Calculated properties

an isolated pair of neutral P and Cs atoms, lowest electronic state found, relative to the separate atoms by scalar-relativistic PBE0 (remark: not checked against measurements) → E_int at R = 2 Å 2.322 eV, E_int at R = 2.2 Å 0.699 eV, E_int at R = 2.4 Å -0.038 eV, E_int at R = 2.6 Å -0.817 eV
an isolated pair of neutral O and Ni atoms, lowest electronic state found, relative to the separate atoms by scalar-relativistic Hartree-Fock (remark: not checked against measurements) → E_int at R = 0.9 Å 45.18 eV, E_int at R = 1 Å 27.36 eV, E_int at R = 1.1 Å 16.35 eV, E_int at R = 1.2 Å 9.463 eV, E_int at R = 1.3 Å 5.317 eV, E_int at R = 1.4 Å 2.878 eV